First-principles data

r2SCAN gives PtNa2Cl4 (P4/m) a total magnetic moment per atom of 0.00 μB per atom.
r2SCAN gives FeH (F-43m) a root mean square Fermi velocity of 4.28 10⁵ m/s and a majority-spin plasma frequency squared minus minority-spin plasma frequency squared of 17.3 eV².
r2SCAN, from the Fermi surface gives PdZrSb (Pnma) a mean intraband plasma frequency of 2.49 eV.
anisotropic Eliashberg theory in r2SCAN gives SrLi2Ge2 (I4/mmm) an anisotropic Eliashberg Tc (r2SCAN) of 0.0 K.
optB86b-vdW gives strontium hydride fluoride (P4/nmm) a total magnetic moment per atom of 0.00 μB per atom.
r2SCAN predicts that Li2Ge (Cmcm) has a formation energy from the elements of -0.32 eV/atom.
r2SCAN gives SnCuSm3S7 (P6_3) a formation energy from the elements of -1.69 eV/atom.
Boltzmann equation in PET-OMAD (on a structure that the potential relaxed and DFT didn't) gives polar orthorhombic zirconium dioxide (temperature: 300) a Λ50 at 300 K (phonon BTE, MLIP) of 25.3 nm.
r2SCAN gives TlCoK2H6 (Fm-3m) a formation energy from the elements of -0.17 eV/atom.
r2SCAN+rVV10 gives CaNaP (Pnma) a volume of 22.6 A^3/atom.
HSE06 gives alpha-NaFeO2-type HfSrN2 a formation energy from the elements of -1.43 eV/atom.
an independent-particle absorption spectrum (r2SCAN+rVV10, shifted to HSE06's gap) predicts that LiPS4 (C2/m) (gap: HSE06, wavelength: 589, thickness: 500) has a calculated optical absorption edge minus bandgap of 0.39 eV, a polarization anisotropy of the absorption onset of 0.12 eV, an α(589 nm) of 0.00 per μm, a maximum theoretical power conversion efficiency (PCE) of a solar absorber layer 500 nm thick of 0.3 %, a refractive index n (λ = 589 nm) of 2.21 and a birefringence at 589 nm of 0.388.
r2SCAN gives AlPdZr (P-62m) a volume of 17.7 A^3/atom.
r2SCAN predicts that MoRb3O3F3 (R3) has a density ρ of 4.00 g/cm3, a decomposition energy ΔEd (compound minus competing phases) of -26 meV atom⁻¹ and a crystal binding energy relative to isolated atoms of 4.56 eV/atom.
Boltzmann equation in PET-MAD, on a structure that the potential relaxed and DFT didn't predicts that SnTiBa2O6 (Fm-3m) (temperature: 300) has an average κL at 300 K (MLIP, BTE) of 8.62 W/(m·K), a phonon thermal conductivity in the direction of highest conductivity at 300 K from Boltzmann transport calculations with an ML potential of 8.62 W/(m·K), a phonon thermal conductivity κph in the direction where it is lowest, from the Boltzmann equation with an ML potential at 300 K of 8.62 W/(m·K), a max-to-min anisotropy ratio of the phonon thermal conductivity at 300 K from BTE calculations with a machine-learned force field of 1.00, an average isotopically pure lattice thermal conductivity at 300 K (BTE, machine-learning potential) of 8.70 W/(m·K) and an avg. phonon linewidth/frequency (300 K, BTE, ML potential) of 2.0 %.
As measured, SnSe (Pnma) has a formation enthalpy of -88.7 kJ/mol (298.15 K). r2SCAN predicts that tin monoselenide (Pmn2_1) has a formation energy from the elements of -0.42 eV/atom.
HSE06 predicts that GaLiAs2O7 (C2) has a total magnetic moment per atom of 0.00 μB per atom.
r2SCAN+rVV10 gives InScAg2S4 (R-3m) a density ρ of 5.40 g/cm3, a decomposition energy ΔEd (compound minus competing phases) of 12 meV atom⁻¹ and a crystal binding energy relative to isolated atoms of 4.17 eV/atom.
r2SCAN predicts that HfO5Cl2 (C222) has a density ρ of 3.88 g/cm3, a decomposition energy ΔEd (compound minus competing phases) of 349 meV atom⁻¹ and a crystal binding energy relative to isolated atoms of 4.01 eV/atom.
G₀W₀@r2SCAN (with r2SCAN's spin-orbit coupling added) predicts that barium hexafluoroplumbate (C2/m) has a calculated smallest direct gap from G0W0 with spin-orbit coupling of 6.03 eV and a calculated difference between the direct and fundamental band gaps (G0W0+SOC) of 0.00 eV.
PBEsol predicts that TlMgSc2 (Fm-3m) has a density ρ of 6.03 g/cm3 and a DOS at EF of 1.05 per eV per atom.
r2SCAN gives fluorite-type In2Pt a ρph(300 K) along the best-conducting direction (r2SCAN) of 5.77 μΩ cm, a resistivity anisotropy ρ_max/ρ_min (r2SCAN) of 1, an electrical resistivity due to phonon scattering at 77 K, calculated with Ziman's formula and the r2SCAN functional of 1.15 μΩ cm, a temperature coefficient of resistivity (TCR) due to electron-phonon scattering at 300 K, calculated with r2SCAN of 0.35 % per K, an electron transport lifetime τtr at 300 K (Drude model, r2SCAN) of 13.4 fs and a Drude plasma frequency calculated with r2SCAN of 7.97 eV.
Experimentally, Sb2Se3 (orthorhombic, Pnma) has a smallest direct gap of 1.17 eV (298 K). r2SCAN gives rhombohedral antimony triselenide (R-3m) a r2SCAN starting-point direct band gap of 0.17 eV.
r2SCAN gives SnSiP (P-3m1) a root mean square Fermi velocity of 10.07 10⁵ m/s and a difference between the largest and smallest ωp from the r²SCAN meta-GGA of 3.59 eV.
r2SCAN gives Sn3YAs4 (P4/mmm) a formation energy from the elements of -0.43 eV/atom.
r2SCAN gives NbRbB2O6 (Pmn2_1) a density ρ of 3.49 g/cm3, a decomposition energy ΔEd (compound minus competing phases) of -8 meV atom⁻¹ and a crystal binding energy relative to isolated atoms of 6.36 eV/atom.
r2SCAN+rVV10 gives Cs2PtI6 (I4mm) a formation energy from the elements of -0.91 eV/atom.
r2SCAN, for the best-conducting or the mean polarisation predicts that Ir3Lu2Li7 (P4/mmm) (remark: above a zero of ε1 at 4.56 eV that is too damped to count) has a lowest plasmon energy ħω_p (highest-conductivity or averaged polarization) of 11.32 eV.
r2SCAN+rVV10 gives mercurous molybdate (P2/c) an effective hole mass mh* along the direction of largest mass of 3.68 mₑ, a VB1–VB2 splitting at the VBM of 0.20 eV, a smallest splitting between the lowest and next conduction bands near the conduction band minimum of 0.85 eV, a smallest energy separation to the next band among states near the valence band maximum of 0.06 eV, a splitting between the spin-up and spin-down conduction band minima of 0.00 eV and an absolute VBM offset between spin channels of 0.00 eV.
HSE06 gives LiMnBr4 (P21/c) a calculated smallest direct band-gap energy Eg,dir of 1.43 eV and a density ρ of 4.02 g/cm3.
r2SCAN gives WMg2Ca2Sb2O12 (C2/m) a total magnetic moment per atom of 0.00 μB per atom.
r2SCAN predicts that Ca7Al5Si5H3 (P-6m2) has a volume of 20.9 A^3/atom.